Calculated properties

Crystal & Space group & Case & Theory & Remark & Result \\
\hline
ligand substitution [Cu(C2H8N2)(H2O)3]²⁺ + C2H8N2 ⇄ [Cu(C2H8N2)2(H2O)]²⁺ + 2 H2O in aqueous medium & - & ligand, in any protonation state: ethylenediamine & PBE0-D3(BJ)/SMD//B3LYP-D4 with 12 explicit outer waters & the same calculation in ωB97M-V/SMD missed its lab check; the method's mean absolute error on like measurements is 2.2 log units; a structure keeps a stray imaginary mode & decadic logarithm of the complexation constant at 25 °C 11.9 \\
α-quartz SiO2(0001) slab at a geminal hydroxyl coverage of 9.7 OH/nm² & - & etch step (*O)2SiF(OH) + HF(g) → (*O)2SiF2 + H2O(g) (HF replacing OH), cell area 1.44 nm² & r2SCAN+rVV10 & charges from the smooth valence density & net atomic charge of the reacting Si in the TS from Bader analysis 3.27 e; net atomic charge of the reacting O in the TS from Bader analysis -1.47 e; net atomic charge of the reacting F in the TS from Bader analysis -0.80 e; net atomic charge of the reacting H in the TS from Bader analysis 0.70 e \\
AlMeCl2 adsorbed on Si(100)-(2×1), with one Cl on each dimer atom & - & adsorbed without dissociation, 0.85/nm² & r2SCAN+rVV10 & at best metastable, as a reacted form is lower in r2SCAN+rVV10 & sum of the net atomic Bader charges over the adsorbate 0.01 e; adsorption-induced vacuum level shift 0.38 eV \\
Mo Σ7 (321)[-111] symmetric tilt GB (bcc) containing Cu & - & preferred interstitial site, areal solute density 1/0.93 nm⁻² & r2SCAN & this method missed its lab check & E_seg relative to a substitutional site in bulk Mo (negative if bound) -0.15 eV \\
TiN(001)/a-ZrO2/TiN(001) stack with 5.2 extra O atoms per nm² & - & O atom (bonded to 2 Ti at 1.88 to 2.13 Å and 2 Zr at 2.31 to 2.68 Å; 1.8 Å into the amorphous ZrO2 from the electrode's outer plane) in a stack & r2SCAN & one small model of the interface & Bader charge on O in the ground state -1.18 e; increase in electron population on the core-hole atom from states within about 1 eV of the Fermi energy -0.01 \\
single iodine atom substituted into the niobium lattice 2.2 Å beneath the (110) face & - & - & rev-vdW-DF2 & this method missed its lab check on pure metals & formation energy of substitutional I on the Nb site relative to HI(g) − 1/2 H2(g) and Nb(s) 1.48 eV; segregation energy relative to the equivalent site 4.6 Å below the surface (negative if this site is favored) 0.63 eV \\
aluminium (Al) & Fm-3m & freestanding nanowire (growth direction [100], diameter 1.27 nm), periodic cell containing 32 atoms & r2SCAN & - & density of states at the Fermi level 0.594 states/(eV atom) \\
bare (001) face of TiSi2 in the C54 structure (Strukturbericht notation) & - & reaction Mo(C6H6)2 → C12H11Mo* + H* (by C-H scission), surface cell area 1.57 nm² & rev-vdW-DF2//r2SCAN+rVV10 & r2SCAN+rVV10 missed its lab check on barriers; a lower, reacted state exists; the saddle may be that of another motion; the slab has a lower form & reaction barrier from the adsorbed state 1.46 eV \\
an isolated pair of neutral Ge and Ba atoms & - & lowest electronic state found & scalar-relativistic r2SCAN & - & highest occupied molecular orbital (HOMO) energy at r = 0.3 Å -2.56 eV; highest occupied molecular orbital (HOMO) energy at r = 0.35 Å -2.66 eV; highest occupied molecular orbital (HOMO) energy at r = 0.4 Å -3.00 eV; highest occupied molecular orbital (HOMO) energy at r = 0.45 Å -3.99 eV; highest occupied molecular orbital (HOMO) energy at r = 0.5 Å -3.02 eV; highest occupied molecular orbital (HOMO) energy at r = 0.6 Å -3.65 eV \\
Cl-covered Si(001)-(2×1) with rebonded SB step edges, apart from the reacting sites & - & reaction CH3* + H* → CH4(g) (recombinative desorption) at two neighbouring rebonded atoms at a step's foot (Ge-CH3 and Ge-H), 4.73 nm² supercell & transition-state theory on HSE06-D3(BJ)//r2SCAN+rVV10 with a CCSD(T) cluster correction & r2SCAN+rVV10 missed its lab check on barriers; a state with two lone dangling bonds may have a lower, spin-polarized form & log10 k (k in s⁻¹) at 400 °C -6.9; log10 k (k in s⁻¹) at 600 °C -2.3; log10 k (k in s⁻¹) at 800 °C 0.6; log10 k (k in s⁻¹) at 1000 °C 2.6 \\
dissociative electron attachment to gas-phase InCl2(NH3) yielding Cl⁻ and InCl(NH3) & - & - & B2GP-PLYP-D3(BJ)//ωB97X-D3(BJ) & not checked against measurements & minimum energy thermochemically required for the reaction at 0 K -1.32 eV \\
outward diffusion of C at the Si-terminated Mo3Si(110) surface & - & 1.5 C atoms/nm², from its most stable site up to 2.15 Å deep to that on the surface & BEEF-vdW + harmonic transition-state theory on rescaled rev-vdW-DF2 geometries and vibrations & not checked against measurements & decadic logarithm of the 200 °C rate coefficient in s⁻¹ 7.4; decadic logarithm of the 300 °C rate coefficient in s⁻¹ 8.4; decadic logarithm of the 400 °C rate coefficient in s⁻¹ 9.1 \\
aqueous [Bi(C2H3N3)(H2O)7]³⁺ & - & square antiprismatic, singlet, ligand bound by 1 ring N, protonated at ring N; ligand, in any protonation state: 1,2,4-triazole & ωB97M-V/SMD//B3LYP-D4 with no outer waters & - & WBI between Bi and the donor N atom in the ligand ring 0.36; minimum Bi–water Wiberg bond order 0.19; greatest Bi–Ow Wiberg index among the water ligands 0.24 \\
aluminium nitride (AlN) & P63mc & lattice N atom given an initial recoil energy, wurtzite-type, 192-atom supercell at 0 K, one trajectory, recoil atom 4-fold coordinated by Al, launched with 61.6 eV along [0.19 0.81 -1 0.17], 14° from head-on with a bonding partner, Al atom 1.8 Å along the launch line and 0.4 Å off it & PBEsol on r2SCAN geometries & not checked against measurements & E_stored (relaxed defect configuration) 8.83 eV \\
a 3-layer stack of BN in Ab Ca Ac stacking & - & sites lettered from the bottom, anions in capitals & rev-vdW-DF2 with spin-orbit coupling & not checked against measurements & VB maximum position w.r.t. the vacuum above the slab (at 0.95 of the Γ→K segment) -6.038 eV; VBM weight on layer 1 from the bottom 1 %; VBM weight on layer 2 from the bottom 38 %; VBM weight on layer 3 from the bottom 61 %; CBM energy at the M point referenced to the top-surface vacuum level -1.701 eV; share of the CBM partial charge density in layer 1 from the bottom 30 % \\
Σ3 (11-1)/(-1-15)[1-10] ATGB in CsCl-type NiAl & - & - & r2SCAN & - & shortest aluminum-aluminum distance 2.60 Å; shortest aluminum-nickel distance 2.34 Å; shortest nickel-nickel distance 2.44 Å \\
amorphous InGaZnO_x (In/Ga/Zn molar ratio 2/1/1) & - & Ga atom (bonded to 4 O at 1.79 to 1.92 Å), defect-free, melt-quenched sample 2 & r2SCAN & such values missed their lab check; a learned potential made the glass & C_Q(⁷¹Ga) 19.4 MHz; η (EFG) 0.52 \\
gas-phase reaction BH2(OH) → BH(OH) + H & - & - & ωB97M-V//PBE0-D3(BJ) & not checked against measurements & bond dissociation energy at 298 K (as an enthalpy) 438.4 kJ mol⁻¹; free energy change ΔG for the reaction at 298 K, 1 bar 404 kJ mol⁻¹; free energy change ΔG for the reaction at 500 K, 1 bar 380 kJ mol⁻¹; free energy change ΔG for the reaction at 700 K, 1 bar 354 kJ mol⁻¹ \\
gaseous Mg(SiH3)Cl⁺ & - & doublet, cation of: chloro(silyl)magnesium & ωB97X-D3(BJ) & - & Mg–Si interatomic distance 3.086 Å; Mg–Cl interatomic distance 2.123 Å; angle subtended at Mg by Cl and Si 179 deg \\
amorphous InGaZnO4 quenched at 3 K/ps & - & nearest metal to an H on metal at an O vacancy holding one H (charge -1; with two electrons trapped on metals) & r2SCAN ΔSCF & not checked against measurements; a learned potential made the glass; without the cell's charged background, about 0.2 eV higher per unit of positive charge; most sites may ionize in a larger cell; most sites are probably less stable than at charge +1 & In 3d BE shift vs. the defect-free film's In mean (average of 5 In sites) -0.17 eV; min. ΔBE(In 3d) (5 In sites, vs. mean In BE of the defect-free film) -0.58 eV; In 3d binding energy minus its mean over In atoms in the defect-free film, highest of 5 sites where the atom in question is In 0.22 eV \\
gaseous NiCl2(SMe2)⁺ & - & doublet, cation of: dichloro(dimethyl sulfide)nickel & ωB97X-D3(BJ) & a ground state's spin is unsure & Ni(center)–Cl(ligand) distance 2.051 Å; Ni–S interatomic distance 2.182 Å; angle subtended at Ni by two Cl atoms 170 deg; minimum bond angle θ(Cl–Ni–S) 92 deg; largest ∠Cl–Ni–S 98 deg \\
single N atom inserted into amorphous TiSi & - & in one cell, at the highest saddle of the easiest endless path, with nearby atoms Ti 1.93, Si 1.95, Si 2.01, Ti 2.02, Ti 2.04 Å away & r2SCAN & a learned potential made the glass & QTAIM charge on N -1.91 e; partial atomic volume Ω_N (rough estimate) 8.9 Å3; maximum host-atom displacement (Ti atom) 0.47 Å \\
amorphous InGaZnO_x (In/Ga/Zn molar ratio 2/3/1) & - & Ga atom (bonded to 6 O at 1.90 to 2.12 Å), defect-free, melt-quenched sample 2 & HSE06 on r2SCAN geometries & such values missed their lab check; a learned potential made the glass & C_Q(⁷¹Ga) 10.6 MHz \\
CH3C(O)CCHC(CCH)CH(CH)CH2/Ru(10-15) & - & - & r2SCAN+rVV10//rev-vdW-DF2 & the same calculation in rev-vdW-DF2 missed its lab check & E_form (ref. CH4(g), H2O(g), H2(g)) 9.29 eV \\
Co(CH2CHCH2)(CO)3* dissociation to Co(CH2CHCH2)(CO)2* + CO* on CoSi2(111)-Si & - & - & harmonic transition-state theory on r2SCAN+rVV10//rev-vdW-DF2 & the same calculation in rev-vdW-DF2 missed its lab check on barriers & log10 of the backward rate constant in site⁻¹ s⁻¹ at 300 °C and unit coverages -6.5; log10 of the reaction probability per incident gas molecule at 300 °C -1.9 \\
an O vacancy with added 2 H near the interface of amorphous HfO2 on amorphous In2O3 & - & 0.6 Å into the amorphous In2O3 from interface 1 & HSE06 & one site in one model; a lower structure may be missing; the passivant doesn't stay bonded at the defect; includes a wider rearrangement of the stack; not checked against measurements & BE (positive if bound) vs. 2 separate interstitial H 4.9 Å into a-In2O3, EF set at the a-In2O3 VBM 0.59 eV; binding energy (positive if bound) relative to 2 separate atoms of interstitial H 4.9 Å into the amorphous In2O3, Fermi level at the CBM of amorphous In2O3 0.59 eV \\
pair of neutral Na and Au atoms in vacuum & - & CM-frame energies, classical scattering off the repulsive wall of the lowest electronic state found & scalar-relativistic CCSD(T) & not checked against measurements; less sure, as one determinant describes the pair poorly & diffusion cross section at 100 eV 3.81 Å²; diffusion cross section at 300 eV 2.29 Å²; diffusion cross section at 1000 eV 1.18 Å² \\
Pd2CaP2 & I4/mmm & - & RPBE + Boltzmann transport & the same calculation in r2SCAN missed its lab check & EMFP at 295 K, ∥ a (ρλ product / phonon-limited resistivity) 5.04 nm; electron mean free path λ along c at 295 K, from the ρλ product and the phonon-limited resistivity 7.76 nm; current-weighted electron MFP along a at 295 K 6.02 nm; electron mean free path along [001], weighted by contribution to the current, at 295 K 8.22 nm \\
bare W(110) surface & - & reaction AlMe2(OiPr) → AlMe(OiPr)* + Me* (AlMe2(OiPr) = isopropoxodimethylaluminium) at a full inhibitor layer of (dimethylamino)trimethylsilane (bound by SiMe3(NMe2) → SiC5H14N* + ½ H2; 2.0 per nm²), surface cell area 1.48 nm², p = 10 Pa & transition-state theory on optB88-vdW//r2SCAN+rVV10 & not checked against measurements; from a constrained structure, not a true saddle; the product can fall back, so it assumes a further step that takes 1 s; the top may be a constrained point on the way into the layer; with estimated vibrations & log10 of the site-normalized net reaction rate in s⁻¹ at 150 °C, with competing channels neglected -2.9; log10 of the site-normalized net reaction rate in s⁻¹ at 250 °C, with competing channels neglected -4.2; log10 of the site-normalized net reaction rate in s⁻¹ at 350 °C, with competing channels neglected -6.0 \\
amorphous InGaZnO_x (In/Ga/Zn molar ratio 5/1/6) & - & O atom (bonded to 2 In and 2 Zn; 3.22 Å from the defect) at interstitial H (charge -1; as a hydroxyl; nearest metals Zn at 2.5 Å, In at 2.6 Å, In at 2.6 Å, Ga at 2.7 Å and Zn at 2.9 Å) & LAK on r2SCAN geometries & such values missed their lab check; a learned potential made the glass; it may ionize in a larger cell; metals trap two of the electrons, and in HSE06 such forms are almost never as stable as charge +1 & oxygen-17 quadrupolar coupling C_Q -3.42 MHz \\
iridium (Ir) & Fm-3m & I bound to a monovacancy & PBEsol on rescaled r2SCAN geometries & not checked against measurements; the small cell strains the interstitial, raising its energy & base-10 logarithm of the number of vacancies per host atom needed to bind half of the iodine atoms at 100 °C -140.4; base-10 logarithm of the number of vacancies per host atom needed to bind half of the iodine atoms at 400 °C -78.4; base-10 logarithm of the number of vacancies per host atom needed to bind half of the iodine atoms at 800 °C -49.7 \\
I/γ-TiAl(110) (Al-terminated) & - & supercell area of 1.37 nm² & RPBE//rev-vdW-DF2 & not checked against measurements; the surface itself rearranges; at best metastable in rev-vdW-DF2; lies above a mixture of thinner and denser layers in rev-vdW-DF2 & mean reaction energy per adsorbate for forming the adlayer from I2(g), at 5.8 nm⁻² -1.02 eV \\